Calculated properties

When a neutral N-on-Ga antisite in Zr10Ga6N in P-31m (34-atom cell, from the pure elements) is calculated with HSE (remark: doubtful: it includes the strain energy of another functional's geometry), the formation energy is 0.2 eV.

We ran GGA-PBEsol on Sr₂AgGe₂ in No. 12 and found that its density of states within about 0.4 eV of the Fermi level is 0.400 states/eV per atom.

We ran TASK on a neutral O vacancy (next to 2 Hf and 1 Ti) in TiHf2NbO8 in Cmmm (24-atom cell) and found that its net spin moment of the cell is 2 μB and its largest spin moment on one atom is 0.865 μB.

We ran HSE on a sheet of PtSnNb2S8 in Pm (2 layers) and found that its density of states within about 0.2 eV of the Fermi level is 0.252 states/eV per atom.

When Ga₆Te₂Se₃S in No. 8 is calculated with PET-OMAD-S+D3(BJ) (machine-learned potential), the lowest optical phonon at the zone centre (negative if imaginary) is 46.73 cm⁻¹.

We ran HISS on a (311)-oriented slab of PtAl₂ (platinum dialuminide) (roughly 7 Å in thickness, outermost Al sites occupied by Ni) and found that its calculated band gap is 0.0 eV.

We ran MS0 on Al substituting for N in CuBC4N4 in P-43m (1 in 16) (remark: doubtful: it includes the strain energy of another functional's geometry) and found that its substitution energy is 4.2 eV.

When CaHgBr₂ (11-20) in No. 166 (t_film = 4.1 Å) is calculated with HISS (remark: doubtful: it includes the strain energy of another functional's geometry), the surface energy is 0.1 J/m2.

When L21 NbCo₂Ga (110) (t_film = 8.3 Å) is calculated with r²SCAN, the magnetic moment is 0.4 μB/atom.

We ran GGA-PBEsol on L12 VCo₃ (111) (t_film = 10.0 Å) (remark: doubtful) and found that its mean distance to the nearest neighbour is 2.405 Å, its distance between the film's outermost nuclei is 7.991 Å and its shortest distance between two atoms is 2.376 Å.

We ran mTASK on SrReO3 in C2/m and found that its calculated widest gap near the Fermi level is 1.252 eV and its calculated gap between filled and empty levels is 1.252 eV.

We ran r²SCAN+SOC on a neutral Zn vacancy (next to 1 Hf, 1 Ni and 12 Zn) in HfNiZn11 in P-1 (26-atom cell) and found that its density of states within about 0.4 eV of the Fermi level is 0.338 states/eV per atom.

When In₂Ga₂BAs₅ in No. 119 is calculated with HSE, the calculated band gap is 0.6 eV.

We ran vdW-DF-C09 on Nb₂PdAl₃ (10-10) in No. 194 (t_film = 4.5 Å) (remark: doubtful: it includes the strain energy of another functional's geometry) and found that its surface energy is 2.4 J/m2.

When Cs₃Rb₃Bi₂ (11-20) in No. 156 (t_film = 16.1 Å) is calculated with HSE (remark: doubtful), the calculated smallest direct gap is 0.272 eV.

We ran rev-vdW-DF2 on Ta substituting for Zr (next to 8 In and 4 Zr) in Zr4AuIn3 in P4/mmm (1 in 16) (remark: doubtful: it includes the strain energy of another functional's geometry) and found that its substitution energy is 1.4 eV.

We ran r²SCAN on W substituting for Ge in Ge₂N₂O in No. 8 (substituted fraction x = 1/12) and found that its net spin moment of the cell is 2 μB.

When YPt2Ge2 in P4/nmm is calculated with GGA-PBEsol, the lattice constant a is 4.219 Å and the lattice constant c is 10.19 Å.

When a neutral In-on-Ca antisite in SrCaPd₄In₂ in No. 187 (cell size N_atoms = 32) is calculated with r²SCAN, the mean outward shift of the defect site's first shell of neighbours is -0.062 Å and the largest shift of a host atom is 0.168 Å.

We ran GGA-PBEsol on La₃AgAl₃Ge₂ (10-10) in No. 189 (t_film = 12.6 Å) and found that its surface energy is 1.1 J/m2.

We ran DFT-LDA on Ir₂PdSi₂ (100) in No. 127 (t_film = 17.5 Å) and found that its density of states within about 0.2 eV of the Fermi level is 0.422 states/eV per atom.

When AuCuF₆ in No. 5 is calculated with PBEsol+DMFT, the largest lasting moment of a d shell in the paramagnet is 0.457 μB and the largest instantaneous moment of a d shell is 0.985 μB.

We ran PET-OMat-S+D3(BJ) (machine-learned potential) on Al substituting for Si in Hf₂ZrSiC₄ in No. 156 (substituted fraction x = 1/4) and found that its substitution energy is -0.1 eV.

We ran rVV10+U on P substituting for O in O1-nickel(IV) oxide in No. 164 (substituted fraction x = 1/18) and found that its net spin moment of the cell is 1 μB and its largest spin moment on one atom is 0.922 μB.